Relaxed structures from a DFT study of an O vacancy near the interface of orthorhombic HfO2(100) on amorphous SiO2

They can include metastable forms and reference structures, such as a clean host or a free molecule. Learned potentials proposed many of the starting structures, and made any amorphous part.

A reaction's end (HHf50O173Si37, charge +1), relaxed in HSE06:
261
Lattice="11.2608 0 0 0.0512 11.2991 0 0 0 25.829" pbc="T T T"
O 9.648 7.983 0.015
O 11.173 10.231 0.04
O 6.72 1.09 0.149
O 2.873 6.02 0.168
O 4.94 7.657 0.223
O 9.278 1.916 0.295
O 0.336 6.767 0.328
O 7.241 8.85 0.273
O 4.878 4.158 0.436
O 2.456 10.925 0.383
Hf 2.413 1.841 0.931
Hf 9.085 4.12 0.944
Hf 1.089 4.958 0.932
Hf 3.554 9.297 1.077
Hf 11.263 8.579 1.182
Hf 6.814 10.696 1.249
Hf 4.625 5.89 1.281
Hf 10.434 0.614 1.423
Hf 5.892 2.8 1.355
Hf 8.204 7.389 1.407
O 4.232 1.612 1.787
O 10.875 3.705 1.843
O 8.764 10.711 1.755
O 6.551 6.21 1.911
O 1.864 8.435 1.903
O 0.953 1.1 2.445
O 7.684 3.334 2.424
O 2.026 3.403 2.428
O 5.335 10.065 2.407
O 8.869 5.599 2.573
O 9.901 7.914 2.554
O 6.476 1.025 2.72
O 3.245 5.579 2.674
O 4.17 7.888 2.653
O 11.009 10.197 2.668
O 0.741 6.126 2.948
O 7.496 8.639 3.006
O 3.033 10.688 3.024
O 9.781 1.625 3.11
O 5.311 3.994 3.05
Hf 4.604 0.521 3.589
Hf 0.276 2.838 3.594
Hf 7.056 5.095 3.635
Hf 2.425 7.304 3.601
Hf 9.253 9.67 3.699
Hf 7.934 1.811 4.007
Hf 3.426 4.052 3.996
Hf 10.284 6.29 4.004
Hf 5.647 8.576 3.96
Hf 1.274 10.841 3.966
O 3.49 1.964 4.461
O 10.317 4.229 4.511
O 1.267 8.756 4.509
O 8.079 11.062 4.535
O 5.856 6.508 4.554
O 0.53 1.287 5.014
O 9.55 8.085 5.046
O 5.061 10.332 5.021
O 7.299 3.56 5.051
O 2.76 5.809 5.122
O 1.681 3.544 5.213
O 8.45 5.818 5.191
O 3.943 8.059 5.242
O 10.687 10.343 5.243
O 6.17 1.314 5.308
O 9.151 2.028 5.747
O 4.659 4.255 5.712
O 0.189 6.512 5.724
O 6.918 8.805 5.695
O 2.47 11.043 5.72
Hf 9.097 4.075 6.239
Hf 4.579 6.312 6.219
Hf 0.088 8.599 6.243
Hf 2.302 1.797 6.255
Hf 6.838 10.874 6.261
Hf 10.337 0.628 6.59
Hf 5.846 2.897 6.645
Hf 8.09 7.417 6.569
Hf 3.647 9.646 6.593
Hf 1.381 5.115 6.651
O 1.943 8.515 7.128
O 4.118 1.75 7.179
O 10.903 3.978 7.168
O 8.651 10.795 7.166
O 0.84 1.139 7.58
O 9.871 7.928 7.626
O 7.652 3.412 7.708
O 3.184 5.639 7.702
O 5.403 10.22 7.652
O 8.721 5.683 7.779
O 4.322 7.91 7.846
O 11.015 10.168 7.79
O 6.508 1.163 7.943
O 1.99 3.383 7.916
O 0.782 6.245 8.339
O 7.502 8.523 8.319
O 9.757 1.724 8.417
O 3.084 10.777 8.369
O 5.258 3.894 8.452
H 5.133 6.503 8.739
Hf 7.031 5.079 8.838
Hf 9.211 9.694 8.844
Hf 4.723 0.684 8.926
Hf 0.187 2.869 8.921
Hf 2.491 7.411 8.852
Hf 1.229 10.787 9.131
Hf 10.177 6.396 9.155
Hf 7.923 1.875 9.337
Hf 3.413 4.015 9.345
Hf 5.69 8.792 9.268
O 5.641 6.509 9.574
O 1.21 8.73 9.638
O 10.261 4.33 9.798
O 8.241 11.197 9.943
O 3.521 1.961 9.995
O 0.642 1.221 10.089
O 2.711 5.825 10.249
O 9.569 8.13 10.204
O 5.138 10.482 10.239
O 8.361 5.944 10.336
O 10.672 10.335 10.326
O 7.288 3.672 10.386
O 3.926 8.162 10.483
O 6.171 1.453 10.603
O 1.595 3.535 10.605
O 6.969 8.934 10.914
O 11.248 6.531 10.995
O 9.128 2.188 11.13
O 4.63 4.319 11.052
O 2.239 10.806 11.101
Hf 0.133 8.63 11.416
Hf 2.157 1.544 11.504
Hf 9.006 4.248 11.464
Hf 4.356 6.385 11.48
Hf 9.958 0.397 11.657
Hf 6.712 10.937 11.663
Hf 1.206 5.245 11.846
Hf 8.206 7.54 11.79
O 6.318 6.413 12.044
Hf 5.874 3.034 12.083
O 1.847 8.181 12.234
Hf 3.328 9.495 12.31
O 10.805 3.966 12.492
O 0.279 1.466 12.594
O 8.443 11.047 12.568
O 2.983 5.768 12.844
O 9.864 8.15 12.845
O 3.455 0.943 12.933
O 8.726 5.789 12.92
O 10.969 10.264 12.899
O 6.069 1.255 13.1
O 5.18 10.339 13.061
O 1.881 3.251 13.244
O 7.439 3.791 13.175
O 4.574 7.722 13.159
Si 0.268 2.852 13.402
Si 6.076 7.23 13.504
O 7.271 8.257 13.486
O 4.505 3.38 13.552
Si 4.781 0.494 13.762
O 0.778 5.817 13.766
Si 10.307 9.24 13.991
Si 7.783 5.141 14.095
O 2.7 9.818 14.164
Si 2.247 6.078 14.336
Si 3.144 3.468 14.373
O 6.434 5.986 14.515
O 10.969 2.663 14.849
O 0.315 8.67 14.792
O 9.181 9.588 15.092
O 2.86 4.837 15.172
O 2.531 7.396 15.189
Si 1.875 8.882 15.174
O 4.755 0.655 15.383
O 2.833 2.296 15.445
O 8.658 4.996 15.432
O 0.367 0.288 15.961
Si 11.004 1.751 16.185
Si 4.079 1.801 16.347
O 9.471 7.348 16.406
O 5.002 3.143 16.492
O 9.454 1.547 16.582
Si 9.177 8.936 16.595
Si 9.365 5.767 16.685
O 1.794 9.5 16.68
O 10.755 5.005 17.012
Si 0.567 10.452 17.132
O 7.442 3.077 17.246
O 0.526 2.627 17.29
O 7.753 9.147 17.387
O 10.42 9.653 17.365
Si 5.989 3.588 17.696
Si 8.627 2.169 17.818
O 3.663 1.369 17.853
Si 11.017 3.808 18.088
O 6.047 5.162 18.093
O 8.578 5.565 18.061
O 0.907 11.275 18.482
O 7.981 0.968 18.664
O 9.661 3.1 18.657
Si 7.043 8.909 18.857
O 5.523 2.767 19
Si 7.286 5.806 18.959
O 7.267 7.374 19.248
O 5.433 9.06 19.153
Si 4.235 1.851 19.313
O 0.63 4.322 19.315
O 1.24 6.888 19.663
Si 8.401 0.087 19.945
O 7.772 9.931 19.873
Si 0.315 10.926 19.944
O 10.031 11.267 20
O 4.72 0.561 20.123
O 0.513 9.349 20.073
O 3.268 2.661 20.347
Si 1.135 5.424 20.345
O 7.426 5.062 20.378
O 3.056 8.71 20.372
Si 1.525 8.216 20.547
Si 4.66 8.784 20.573
O 2.609 5.093 20.878
O 0.97 0.452 21.12
O 5.055 4.354 21.182
O 7.969 0.882 21.255
O 5.168 7.439 21.323
Si 3.543 3.903 21.386
Si 4.678 0.187 21.7
Si 6.557 4.619 21.66
O 0.175 5.505 21.652
O 5.029 9.913 21.678
O 1.071 7.92 22.077
O 7.202 3.265 22.231
O 3.251 0.464 22.34
Si 7.226 1.672 22.407
Si 1.679 0.666 22.534
O 5.741 1.059 22.545
O 6.477 5.771 22.801
Si 0.448 6.609 22.809
Si 5.452 7.025 22.862
O 3.343 3.672 22.984
O 1.37 2.133 23.144
O 4.079 6.702 23.639
O 1.244 10.88 23.648
O 10.351 6.763 23.665
O 6.17 8.217 23.724
O 8.088 1.425 23.762
O 1.604 6.212 23.853
Si 2.502 2.849 24.096
Si 2.815 6.956 24.644
O 3.314 1.751 24.938
Si 10.143 6.439 25.249
O 2.645 8.479 25.161
Si 5.874 8.683 25.22
Si 1.156 11.069 25.228
Si 7.911 1.933 25.252
O 1.873 3.576 25.468
O 10.633 4.79 25.501
O 7.42 3.428 25.624
O 5.207 10.106 25.618
O 0.595 1.234 25.755
O 8.601 5.896 25.812
